Simulation summary

| compound | space group | system | functional | remark | defect formation enthalpy ΔH_f [eV] |
|---|---|---|---|---|---|
| ordered Sn0.0625Si0.4375Ge0.5 | No. 111 | neutral V(Si) center (site 2 of 4), 32-atom cell, μ_i = μ_i(pure element) | GGA-PBEsol | - | 2.55 |
| SrRuP | No. 129 | neutral Ru(i) center, 24-atom cell, μ_i = μ_i(pure element) | GGA-PBEsol | - | 1.85 |
| ordered Sn0.0625Ge0.0625Si0.875 | No. 8 | neutral Cu(i) center, 48-atom cell, μ_i = μ_i(pure element) | GGA-PBEsol | - | 1.15 |
| PNO | I212121 | neutral N vacancy, 48-atom cell, from the pure elements | HSE06 hybrid DFT | - | 3.15 |
| Nb2Mn3Ir | P63/mmc | neutral Mn-on-Nb antisite, 36-atom cell, from the pure elements | r2SCAN meta-GGA | doubtful: the cells may be in different spin or electronic states, so their differences needn't come from the stated change | -0.99 |
| Mg2FeGa3 | No. 194 | neutral Mg(Ga) center, 36-atom cell, μ_i = μ_i(pure element) | GGA-PBEsol | - | 0.78 |
| Ga5AlAs6 | No. 157 | neutral V(Ga) center (site 1 of 2), 36-atom cell, μ_i = μ_i(pure element) | SOGGA | doubtful: it includes the strain energy of another functional's geometry | 3.29 |
| Fr2CdSe2 | No. 72 | neutral V(Cd) center, 30-atom cell, μ_i = μ_i(pure element) | r2SCAN meta-GGA | - | 3.59 |
| NbRu5NiAl5 | No. 119 | neutral V(Ru) center (next to 6 Al, 2 Nb and 6 Ru), 24-atom cell, μ_i = μ_i(pure element) | r2SCAN+SOC | doubtful: it includes the strain energy of another functional's geometry | 1.94 |
| CuNi2GeO6 | R3 | neutral O vacancy (site 2 of 2), 40-atom cell, from the pure elements | GGA-PBEsol | doubtful | 2.00 |
| Hf3GeO8 | No. 10 | neutral V(O) center (site 4 of 4), 24-atom cell, μ_i = μ_i(pure element) | MS-PBEl | doubtful: it includes the strain energy of another functional's geometry | 6.85 |
| ordered Sn0.25Ge0.5Si0.25Se2 | No. 81 | neutral Sn(Si) center, 48-atom cell, μ_i = μ_i(pure element) | HSE06 hybrid DFT | - | 0.39 |
| LiSr4B3N6 | No. 229 | neutral V(Sr) center, 28-atom cell, μ_i = μ_i(pure element) | r2SCAN+D3(BJ)-ATM | - | 7.13 |
| Ti2VMo5N4 | Pmm2 | neutral Ti vacancy (site 2 of 2), 24-atom cell, from the pure elements | TPSS | doubtful: it includes the strain energy of another functional's geometry | 3.75 |
| Sr3Ni4Sb4 | I-42m | neutral Ni vacancy, 33-atom cell, from the pure elements | MACE-MPA-0 (machine-learned potential) | - | 0.56 |
| PdNi3Se6 | No. 146 | neutral Pd(Ni) center (site 3 of 3), 30-atom cell, μ_i = μ_i(pure element) | GGA-PBEsol | - | 0.08 |